Calculated properties

Nb$_2$Ni (I4/mcm, tetragonal) by r2SCAN meta-GGA → temperature coefficient of resistance (TCR) at 300 K 0.36 % per K, volume resistivity at 77 K 8.7 micro-ohm cm, 300 K resistivity of a 8 nm line along the most conductive of the three axes 53 micro-ohm cm, electronic mean free path λ at T = 300 K weighted by contribution to the current 1.8 nm, transport relaxation time τ$_{tr}$ (Drude model, 300 K) 5.5 fs, electronic thermal conductivity from the Wiedemann–Franz law at 300 K 13 W/mK